1. tetragonal CsRb2IrO4 in I-4m2, oxygen-site nitrogen, site fraction 1/16: evGW0@r²SCAN calculated widest gap near the Fermi level 2.588 eV, calculated gap between filled and empty levels 2.588 eV
2. CsNa4LiBi2 in P3m1: hybrid DFT (HSE06) volume 36 Å³ per atom
3. La2Pt3GaSi4 in C222: SG4 density of states within about 0.4 eV of the Fermi level 0.336 states/eV per atom
4. Ge3C2 in Imm2, (110) surface, 4.9 Å film: DFT-PBEsol calculated band gap 0.0 eV
5. monoclinic Hf6C3N2O in C2/m: DFT-PBEsol (remark: without LO-TO splitting) highest zone-center phonon frequency 665 cm⁻¹
6. tetragonal CaV2Ga4 in I4/mmm, neutral vanadium-site vacancy, 28-atom simulation cell: DFT-PBEsol (remark: doubtful: the cells may be in different spin or electronic states, so their differences needn't come from the stated change) density of states within about 0.4 eV of the Fermi level 0.586 states/eV per atom
7. rhombohedral Ta4Mo3 in R3m, molybdenum-site niobium (next to 1 Mo and 7 Ta), site fraction 1/12: BLYP density of states within about 0.4 eV of the Fermi level 0.846 states/eV per atom
8. La2Ir4ZnGe3 in P-4m2: N12 density of states within about 0.4 eV of the Fermi level 0.571 states/eV per atom
9. Hf2Pt2AlSb in I-42d, (110) surface, 6.6 Å film: HISS+SOC (remark: doubtful: it includes the strain energy of another functional's geometry) surface energy 2.0 J/m²
10. Mg3La3Pd2In in P-62m, (10-10) surface, 19.6 Å film: DFT-PBEsol surface energy 1.1 J/m²
11. monoclinic CoPd2 in C2/m, (100) surface plane, 9.7-Å-thick slab: hybrid DFT (HSE06) work function 4.5 eV
12. rhombohedral CdZn5S6 in R3, sulfur-site tellurium (site 4 of 4), site fraction 1/12: DD-r²SCANH calculated widest gap near the Fermi level 3.396 eV, calculated gap between filled and empty levels 3.396 eV